Computed values

We ran r2SCAN on In5AlSb6 (P-4m2, No. 115) (under 6 GPa) and found that its hole mass (harmonic mean over directions) is 0.122 m_e.

We ran PBE on WMoSSe3 (P3m1, No. 156) (ε_[11-20] = +1%, uniaxial) and found that its calculated band gap is 0.7 eV.

When GeSb2S4 (R3m) (on the lattice of GeSb2Se4) is calculated with rVV10 (remark: doubtful), the density of states within about 0.2 eV of the Fermi level is 0.109 states/eV per atom.

We ran PBEsol on Mg2TlZn (F-43m, No. 216) and found that its density of states within about 0.2 eV of the Fermi level is 0.440 states/eV per atom and its mean Fermi velocity is 12.22 10⁵ m/s.